Computed values

Q: What does rev-vdW-DF2 give for TiCl$_3$* dissociation to TiCl$_2$* + Cl* on the (110) face of the γ phase of TiAl, Al-terminated (remark: this method missed its lab check)?
A: The energy barrier for the surface reaction from the adsorbed initial state is 0.40 eV.

Q: What does HSE06 on r2SCAN geometries give for a Ga atom (neighbours O at 1.82, 1.83, 1.86 and 1.93 Å; nearest metal Ga at 3.03 Å; 4.93 Å from the defect) at an O vacancy (charge +1; the missing O was bonded to 2 Ga and 1 Zn; nearest metals Ga at 1.9 Å, Zn at 2.0 Å, Ga at 2.2 Å, Ga at 3.2 Å and Ga at 3.5 Å) in gallium zinc oxide (amorphous, 2 Ga per 1 Zn) (remark: not checked against measurements; a learned potential made the glass; this method's Ga and In couplings were 30 to 70% too small in two measured radicals; the isotropic part lacks core polarization; this form is never the stable one in HSE06)?
A: The isotropic component of the ⁶⁹Ga hyperfine coupling tensor is 45.7 MHz, the gallium-69 principal hyperfine value of least magnitude is 43.7 MHz, the principal value of A(⁶⁹Ga) with the second-largest magnitude is 44.3 MHz and the ⁶⁹Ga hyperfine tensor eigenvalue of greatest magnitude is 49.1 MHz.

Q: What does r2SCAN+rVV10//rev-vdW-DF2 give for the reaction NiCp2(g) + 6 SiH2Cl2(g) → NiSi2(s) + 2 CpH(g) + 4 SiHCl3(g) + 3 H2(g) (remark: this method missed its lab check, putting depositions too far uphill)?
A: The electronic energy change of the reaction, ΔE is -2.14 eV, the reaction free energy at 200 °C with each gas at 1 bar is -2.95 eV, the reaction free energy at 300 °C with each gas at 1 bar is -3.11 eV and the reaction free energy at 400 °C with each gas at 1 bar is -3.28 eV.

Task: estimate the transition-state theory on optB88-vdW//r2SCAN+rVV10 result for the reaction [S]* + Ru(tmm)(CO)3 → [S]Ru(tmm)(CO)2* + CO (Ru(tmm)(CO)3 = tricarbonyl(trimethylenemethane)ruthenium) at a full inhibitor layer of butanethiol (bound by BuSH → C4H9* + S* + ½ H2; 2.7 per nm²) on bare (110) face of tungsten (1.48 nm² cell, gas at 10 Pa) (remark: not checked against measurements; from a constrained structure, not a true saddle; with estimated vibrations).
Answer: log10 of the net rate per site in s⁻¹ at 150 °C, ignoring competing reactions -6.1, log10 of the net rate per site in s⁻¹ at 250 °C, ignoring competing reactions -5.4 and log10 of the net rate per site in s⁻¹ at 350 °C, ignoring competing reactions -4.9